one Zn atom on free-standing monolayer 1H-MoS2 with two S vacancies, one in each face and as close as they can be; rev-vdW-DF2 on r2SCAN+rVV10 geometries (remark: the same calculation in r2SCAN+rVV10 missed its lab check); E$_{b}$ at the lowest-energy site, relative to the free atom (positive = bound) 0.09 eV; energy of the transition state for crossing the sheet, with the free atom as zero 2.68 eV; energy at the most stable site relative to an adatom on the pristine sheet 0.06 eV; energy of the penetration transition state referenced to the adatom on the pristine sheet 2.83 eV
surface reaction SiHBr$_{3}$(a) → SiBr$_{3}$(a) + H(a) on the Si termination of hexagonal MoSi$_{2}$(10-11); harmonic transition-state theory on optB88-vdW//rev-vdW-DF2 (remark: the same calculation in rev-vdW-DF2 missed its lab check on barriers; the surface itself rearranges; DFT didn't follow the whole path); 300 °C reverse rate constant per site at unit coverages, log10(k/s⁻¹) 3.7
gaseous TiCl4(PH3), name: tetrachloro(phosphine)titanium; B2GP-PLYP-D3(BJ)//ωB97X-D3(BJ) (remark: not checked against measurements); vertical IE 10.02 eV; vertical EA 2.05 eV; adiabatic EA 2.55 eV; anion vertical electron detachment energy (VEDE) 2.89 eV
α-quartz SiO$_{2}$(0001) slab at a geminal hydroxyl coverage of 9.7 OH/nm², etch step (*O)2SiF2 + COF2(g) → (*O)SiF3 + *OCOF (COF2 breaking the Si-O back bond), simulation cell of 1.44 nm²; HSE06-D3(BJ)//r2SCAN+rVV10 (remark: r2SCAN+rVV10 missed its lab check on barriers); activation energy from the adsorbed state 2.78 eV; saddle-point energy relative to the separated-reactant asymptote 2.41 eV; reverse activation energy 1.58 eV; effective activation energy E$_{a}$,eff (greatest rise from any state to any later state) 2.78 eV